1. Be2Al2O5 (C2/m): DFT-PBE density 3.46 g/cm³, cohesive energy 6.16 eV/atom
2. NiAs2O6 (P-31m): r2SCAN+U density 5.76 g/cm³, energy above competing phases -59 meV/atom
3. YPtP (P-6m2): DFT (r2SCAN) density 9.16 g/cm³, energy above competing phases -87 meV/atom, cohesive energy 5.91 eV/atom, states at Fermi level 0.36 per eV per atom
4. TlTmSe2 (R-3m): r2SCAN+rVV10 density 7.94 g/cm³, energy above competing phases -53 meV/atom
5. Zr2Fe3Si4 (Cmce), without spin polarization: DFT (r2SCAN) density 6.35 g/cm³, cohesive energy 5.38 eV/atom, states at Fermi level 0.802 per eV per atom
6. AlCrF6 (R-3): r2SCAN+U density 3.58 g/cm³, energy above competing phases 6 meV/atom
7. BaGe(BO3)2 (R-3): DFT-PBE density 4.49 g/cm³, energy above competing phases 37 meV/atom, cohesive energy 6.04 eV/atom
8. Sr2CoN2 (I4/mmm): DFT (r2SCAN) density 4.69 g/cm³, cohesive energy 4.26 eV/atom
9. ordered Li2Sr0.5Ca2.5 (R-3m): PBE+D3 density 1.59 g/cm³, states at Fermi level 1.03 per eV per atom
10. cobalt(IV) oxide (Pa-3): DFT (r2SCAN) density 6.41 g/cm³, energy above competing phases 114 meV/atom, cohesive energy 4.47 eV/atom, states at Fermi level 0.08 per eV per atom
11. NaInF4 (I41/amd): DFT (r2SCAN) density 4.95 g/cm³, energy above competing phases 6 meV/atom
12. CeNi2Cu2Al (Cmmm): DFT (r2SCAN) density 7.66 g/cm³, energy above competing phases 22 meV/atom, cohesive energy 4.46 eV/atom, states at Fermi level 0.94 per eV per atom
13. Hf5CoIn2 (I4/mcm): DFT (r2SCAN) density 11.89 g/cm³, energy above competing phases 43 meV/atom, cohesive energy 5.39 eV/atom, states at Fermi level 0.75 per eV per atom
14. Gd3Ni2 (P-4c2): DFT-PBE density 8.44 g/cm³, energy above competing phases 129 meV/atom, cohesive energy 4.32 eV/atom, states at Fermi level 1.15 per eV per atom
15. Li6PdBr6Cl2 (Fm-3m): DFT (r2SCAN) density 3.70 g/cm³, energy above competing phases 31 meV/atom, cohesive energy 3.15 eV/atom
16. caesium beryllium phosphate (Pnma): DFT (r2SCAN) density 3.96 g/cm³, energy above competing phases -85 meV/atom, cohesive energy 5.44 eV/atom